DFT results

Within HSE12s, Ca₄AsSbO (space group I4mm) (+1.6% biaxial strain in the (100) plane) is found to have a calculated band gap of 1.77 eV.
InAl₃P₂Sb₂ (space group C2) (on the lattice of InGa3P2Sb2) was studied in r²SCAN (remark: without LO-TO splitting), where its highest zone-center phonon equals 428 cm⁻¹.
Within r2SCAN+D3(BJ), In₅AlSb₄As₂ (space group P3m1) is found to have a formation energy of -0.22 eV per atom.
Within TASK, Ca₂SnPtO₆ (space group C2/m) (remark: doubtful) is found to have an electron effective mass of 1.30 electron masses.